Ir3Mn (space group P63/mmc) / r2SCAN (remark: not the ground state) / incompressibility 253 GPa
Cu2NiPd3 (space group P4/mmm) / LDA / density of states N(E) averaged over approximately E_F ± 0.2 eV 0.971 states/eV per atom / spin polarization ratio near the Fermi energy -50.30 % / largest local spin magnetic moment μ_spin 0.783 μ_B